r2SCAN+rVV10 predicts that the reaction Zr-O + H2O → Zr-OH + H-O of one molecule with one Zr-O bond in amorphous ZrO2 (at one 2.05 Å bond picked as typical, with the attacked Zr bonded to 6 O, and the leaving O to 3 Zr at angles of 99° and 125° to the bond, in the product) (remark: a learned potential made the glass; other bonds change too; the attacked bond doesn't fully break) has an attacked-Zr Bader charge of 2.67 e, a Bader charge q(O) of the leaving atom of -1.34 e, a Bader charge of the molecule-derived O of -1.37 e and an atoms-in-molecules (AIM) net charge of the transferred hydrogen of 0.62 e.